diamond cubic silicon, monovacancy (V<sub>Si</sub>), spin-polarized, total moment 0 μB at charge state +2 and 1 μB at charge state +1
functional: DFT (r2SCAN)
remark: one charge would lose its carrier to a band; may be wrong, to judge by measurements; such values missed their lab check
E<sub>rel</sub> (q = +2, from the q = +1 geometry): 0.08 eV
dimensionless Huang–Rhys coupling constant S for the defect relaxing in charge state +2 from its charge +1 geometry: 4.6
effective phonon energy at charge +2, +2/+1 configuration coordinate: 16 meV
E<sub>rel</sub> (q = +1, from the q = +2 geometry): 0.06 eV
dimensionless Huang–Rhys coupling constant S for the defect relaxing in charge state +1 from its charge +2 geometry: 3.6
effective phonon energy at charge +1, +2/+1 configuration coordinate: 15 meV

clean TiN(100), reaction RuO4 → RuO3* + O* at a full inhibitor layer of pyridine (bound by pyridine → C5H4N* + ½ H2; 4.5 per nm²), lateral cell area 1.78 nm², under 10 Pa of gas
functional: transition-state theory on r2SCAN+rVV10
remark: not checked against measurements; from a constrained structure, not a true saddle; its electronic state is in doubt; other bonds change too; with estimated vibrations
log10 k<sub>r</sub> (reverse reaction, k<sub>r</sub> in s⁻¹) at 250 °C: -3.8

OC(O)CC(O)CF<sub>2</sub>O(ads) → OC(O)CC(O)CFO(ads) + F(ads) on the Cu(111) surface
functional: rev-vdW-DF2
remark: this method missed its lab check
activation barrier relative to the adsorbed reactant: 0.12 eV

iron–arsenic neutral-atom pair in isolation, zero of energy at infinitely separated atoms, lowest electronic state obtained
functional: scalar-relativistic LDA
remark: not checked against measurements
E<sub>int</sub> at R = 2 Å: -3.372 eV

CH<sub>3</sub>N(CH)CHCHN(CH<sub>2</sub>)CH<sub>2</sub>* ⟶ CH<sub>3</sub>N(C)CHCHN(CH<sub>2</sub>)CH<sub>2</sub>* + H* at the Ni-terminated (100) facet of δ-phase Ni<sub>2</sub>Si (lattice constants b < a < c)
functional: rev-vdW-DF2
stretched C-H bond length in the TS geometry (bond breaking): 1.83 Å
TS imaginary mode frequency with a frozen slab (absolute value): 571 cm⁻¹
net Bader charge of the adsorbate at the transition state: -0.82 e
change in forward activation energy on including zero-point energy: -0.16 eV

transition state of the gas-phase oxygen transfer MoI4 + N2O → MoOI4 + N2, singlet reaction channel
functional: ωB97X-D3(BJ)
remark: spin-contaminated
breaking N–O bond length: 1.43 Å
N-O Mayer bond order (breaking bond): 0.78
bond-forming Mo···O distance: 1.97 Å
Mayer bond order of the developing molybdenum–oxygen bond: 0.81

C adatom on hcp Ru(10-11), one per simulation cell, cleaved so that the top layer lies 0.34 Å above the next layer, surface cell of 105 Å²
functional: DFT (r2SCAN)
remark: not checked against measurements
share of surface-reflected electrons that conserve k∥: 0.75
interband reflection fraction for electrons: 0.56

dissociation of adsorbed CH<sub>3</sub>C into adsorbed CH<sub>2</sub>C and H on Mo/Si-terminated tetragonal MoSi<sub>2</sub>(110)
functional: rev-vdW-DF2
remark: not checked against measurements
reaction energy E<sub>rxn</sub>, non-interacting separate adsorbates: 0.33 eV

4H-SiC(000-1) with single-bilayer steps and hydrogen passivation everywhere but the reaction site, reaction SiH3* + H* → SiH2* + H2(g) (elimination from an adsorbed fragment; the group's H leaves with the other site's H) at an atom of a step's edge and the lower terrace's nearest (Si-SiH3 and C-H), A = 2.62 nm² per surface cell
functional: HSE06-D3(BJ)//r2SCAN+rVV10
remark: not checked against measurements
forward activation energy: 3.08 eV
reverse barrier height with respect to the products in their adsorbed state: 2.32 eV

amorphous HfO2 with 6.7 OH per nm², inhibitor layer of ethanol (bound by EtOH + OH* → C2H5O* + H2O), 1.19 nm² cell
functional: optB88-vdW//r2SCAN+rVV10
remark: r2SCAN+rVV10 missed its lab check on layers' densities and losses; one patch of a glass that a learned potential made
reaction energy per molecule for raising the grafting density from 0 to 0.8 nm⁻²: -0.19 eV
reaction energy per molecule for raising the grafting density from 0.8 to 1.7 nm⁻²: -0.30 eV
reaction energy per molecule for raising the grafting density from 1.7 to 2.5 nm⁻²: -0.20 eV
reaction energy per molecule for raising the grafting density from 2.5 to 3.3 nm⁻²: -0.20 eV
reaction energy per molecule for raising the grafting density from 3.3 to 4.2 nm⁻²: -0.16 eV
reaction energy per molecule for raising the grafting density from 4.2 to 5 nm⁻²: -0.18 eV

amorphous Ta<sub>2</sub>O<sub>5</sub> with a surface OH density of 4.7 nm⁻², reaction O-H* + HfCp(NMe2)3 → O-Hf(C5H5)(NMe2)2* + HNMe2 (first ligand exchange), in-plane supercell area of 1.27 nm²
functional: r2SCAN+rVV10
remark: not checked against measurements; one patch of a glass that a learned potential made
binding energy of the reactant to the surface (negative if bound): -1.54 eV
net energy change from isolated reactants to isolated products: -1.81 eV
overall reaction energy at the most favourable site found (isolated reactants → isolated products): -1.98 eV
ΔE (separated reactants → adsorbed products, before desorption): -2.80 eV
gaseous product desorption energy: 1.00 eV

wurtzite-phase ZnO in which selenium occupies 2.08% of the anion positions, Zn<sub>48</sub>O<sub>47</sub>Se cell at its equilibrium lattice parameters
functional: hybrid DFT (HSE06)
remark: not checked against measurements
kt²: 6.9 %

W (Im-3m), free-standing 1.01 nm diameter [100] nanowire, 16 atoms per repeat, 300 K, current along the wire
functional: PBEsol on rescaled r2SCAN geometries
remark: not checked against measurements
ballistic conductance: 15.4 G₀
ballistic electrical conductance divided by cross-section area: 1.49 ×10¹⁵ S/m²
Sharvin conductance per unit area relative to the bulk value: 1.51
(σ/τ)/(σ/τ)_bulk at equal constant τ: 1.01

CH<sub>2</sub>OH* → CH<sub>2</sub>* + OH* on Mo(321)
functional: rev-vdW-DF2
remark: this method missed its lab check
activation barrier relative to the adsorbed reactant: 0.27 eV

low-density non-crystalline InGaZnO<sub>4</sub> (mass density 5.24 g/cm³), Zn atom (bonded to 4 O at 1.86 to 2.12 Å), quenched structure 3, no defects
functional: DFT (r2SCAN)
remark: such values missed their lab check; a learned potential made the glass
⁶⁷Zn NMR quadrupolar coupling parameter C_Q: 25.7 MHz
η<sub>Q</sub>: 0.83

decomposition of adsorbed CNH to adsorbed NH and adsorbed atomic carbon on Si-terminated NiSi<sub>2</sub>(111)
functional: rev-vdW-DF2
remark: not checked against measurements
reaction energy E<sub>rxn</sub>, non-interacting separate adsorbates: 0.96 eV

bare silicon (001) wafer surface, 2×1 reconstructed, reaction BH3(g) → BH2* + H* (dissociative adsorption; BH2 goes to the Sb atom and H to the Si atom) at the two atoms of one dimer (bare Si and bare Sb), A = 2.36 nm² per surface cell
functional: transition-state theory on r2SCAN+rVV10
remark: this method missed its lab check on barriers; a higher saddle may lie on the way; the adsorbed state is at another site
log10 of the rate constant in s⁻¹ from the adsorbed state at 400 °C: 1.9
log10 of the rate constant in s⁻¹ from the adsorbed state at 600 °C: 4.6
log10 of the rate constant in s⁻¹ from the adsorbed state at 800 °C: 6.3
log10 of the rate constant in s⁻¹ from the adsorbed state at 1000 °C: 7.5

HCl adsorbed on hydroxylated bixbyite In2O3(111), with 3.4 bridging OH per nm², coverage 0.56 per nm², intact
functional: HSE06-D3//r2SCAN+rVV10
remark: not checked against measurements; at best metastable, as a reacted form is lower in r2SCAN+rVV10
adsorption energy (negative if bound): -0.27 eV

180° domain wall on the (010) plane of Pca2_1 ZrO<sub>2</sub>, with the tetragonal pattern reversed and the polar layers shifted by half a cell, at -1% biaxial strain across the polar axis
functional: r2SCAN+rVV10
remark: not checked against measurements
change of P across the DW, with O remaining inside its cation tetrahedron: 114.3 μC/cm2
expansion across the domain wall: 5 pm

the gas-phase dissociative ionization e⁻ + WCl2(OH) → WCl2 + OH⁺ + 2 e⁻
functional: ωB97M-V//ωB97X-D3(BJ)
remark: not checked against measurements; a ground state's spin is unsure
minimum energy thermochemically required for the reaction at 0 K: 17.83 eV

gas-phase formation of Al(CH<sub>3</sub>O)(CH<sub>3</sub>)Cl and CH<sub>4</sub> from Al(CH<sub>3</sub>)<sub>2</sub>Cl and CH<sub>3</sub>OH by protonolysis
functional: ωB97X-D3(BJ)
length of the newly formed Al–O bond in the first product: 1.68 Å
Mayer's bond order for the new aluminum-oxygen bond in the first-listed product: 1.20
Hirshfeld atomic charge of aluminum in product 1: 0.61 e
length of the newly formed H–C bond in the second product: 1.10 Å
BO_Mayer(H–C) of the new bond in product 2: 1.00

gaseous Co(tBu-dad), name: (1,4-di-tert-butyl-1,4-diazabutadiene)cobalt
functional: r2SCAN-D4//ωB97X-D3(BJ)
remark: not checked against measurements; a ground state's spin is unsure
vertical ionization potential: 5.47 eV
first adiabatic ionization energy: 5.39 eV
adiabatic EA: 0.99 eV
anion vertical detachment energy: 1.03 eV

H interstitial at the (101) twin boundary of MnP-type NiSi, GB solute coverage = 0.99 atoms nm⁻²
functional: PBEsol + Landauer transport
remark: the same calculation in r2SCAN missed its lab check on pure metals' clean boundaries; a lower structure may exist; may not be converged
Δγ<sub>GB</sub> (specific resistance change from the clean GB): -0.18 fΩ m²
area-specific resistance: 1.42 fΩ m²
1 − T̄ (T̄ = mean electron transmission probability): 47.3 %
conductance per area from the Landauer formula: 0.3329 ×10¹⁵ S/m²

gaseous CBr3, name: tribromomethyl radical
functional: ωB97X-D3(BJ)
harmonic vibrational wavenumber (mode 1 of 6, in increasing order): 163 cm⁻¹
harmonic vibrational wavenumber (mode 2 of 6, in increasing order): 163 cm⁻¹
harmonic vibrational wavenumber (mode 3 of 6, in increasing order): 214 cm⁻¹
harmonic vibrational wavenumber (mode 4 of 6, in increasing order): 323 cm⁻¹
harmonic vibrational wavenumber (mode 5 of 6, in increasing order): 845 cm⁻¹
harmonic vibrational wavenumber (mode 6 of 6, in increasing order): 846 cm⁻¹

reaction 1/2 [RhCl(PF3)2]2(g) + SiHCl3(g) + 3/2 H2(g) → RhSi(s) + 2 PF3(g) + 4 HCl(g)
functional: RPBE//rev-vdW-DF2
remark: this method missed its lab check, putting depositions too far uphill
reaction energy from total electronic energies: 1.46 eV
thermodynamic driving force as ΔG of reaction at 200 °C, each gas at 1 bar: -0.87 eV
thermodynamic driving force as ΔG of reaction at 300 °C, each gas at 1 bar: -1.33 eV
thermodynamic driving force as ΔG of reaction at 400 °C, each gas at 1 bar: -1.77 eV

bare Rh(111), Nb atom (bonded to 5 Cl, and to 3 Rh of the surface) of intact adsorbed NbCl5, coverage 1.01 per nm²
functional: PBEsol ΔSCF on r2SCAN+rVV10 geometries
remark: not checked against measurements; at best metastable, as a reacted form is lower; less sure for a transition metal in a compound
Nb 3d5/2 BE shift from Nb with 5 bonded Cl neighbors in NbCl<sub>5</sub> vapor (WF of the adsorbate-free surface added): -4.45 eV

non-crystalline In-Ga oxide of metal composition In:Ga = 1:1, Ga atom (bonded to 5 O; to 4 O without the defect; 3.61 Å from the defect) at interstitial H (charge -1; as H on metal; nearest metals In at 1.9 Å, In at 2.3 Å, In at 2.7 Å, In at 3.2 Å and Ga at 3.4 Å)
functional: DFT (r2SCAN)
remark: such values missed their lab check; a learned potential made the glass; usually not the lowest form at this charge
C_Q(⁷¹Ga): 22.9 MHz
η<sub>Q</sub>: 0.72

Si-for-Hf substitution at the (010)-plane 180° ferroelectric domain wall in o-phase (Pca2_1) HfO<sub>2</sub>, tetragonal motif maintained across the boundary, polar layers not offset, defect with charge 0 at (0, 0, 0) in the paraelectric parent cell, 53 Å² of boundary per defect, boundary motion via O ions shifting inside their own cation tetrahedra
functional: PBEsol on r2SCAN+rVV10 geometries
remark: not checked against measurements; the wall slides freely from some places
highest overall energy barrier for domain-wall motion past the defect in the easier direction: 1.008 eV
overall migration barrier of the domain wall past the defect in the harder direction: 1.009 eV

gas-phase dissociative electron attachment e⁻ + AlH2(OSiMe3) → AlH2⁻ + OSiMe3
functional: ωB97M-V//ωB97X-D3(BJ)
remark: not checked against measurements
minimum energy thermochemically required for the reaction at 0 K: 4.71 eV

gas-phase dissociative electron attachment e⁻ + Hf(MeCp)2Me → Hf(MeCp)2⁻ + CH3
functional: B2GP-PLYP-D3(BJ)//ωB97X-D3(BJ)
remark: not checked against measurements
minimum energy thermochemically required for the reaction at 0 K: 3.07 eV

atomic F adsorbed on chlorinated rutile TiO2(110), with 2.6 terminal Cl and 2.6 bridging Cl per nm², coverage 0.87 per nm²
functional: ωB97M-V//r2SCAN+rVV10
remark: not checked against measurements; depends on the slab's thickness; a bond of the surface opens
adsorption energy (negative if bound): -3.03 eV
E<sub>ad</sub> referenced to 0.5 F<sub>2</sub>: -2.22 eV

an O vacancy near the interface of orthorhombic Hf0.5Zr0.5O2(100) on amorphous SiO2, 1.8 Å into the orthorhombic Hf0.5Zr0.5O2 from interface 2, at a site bonded to 1 Hf + 2 Zr
functional: hybrid DFT (HSE06)
remark: one site in one model; not converged with the cell's size; this method missed its lab check
effective correlation energy U (negative for negative-U behavior), charge state +1: 0.24 eV